First-principles data

## BaMoAl4Ge2 (space group P4/mmm)
r2SCAN results
shear modulus: 40 GPa
Young's modulus: 100 GPa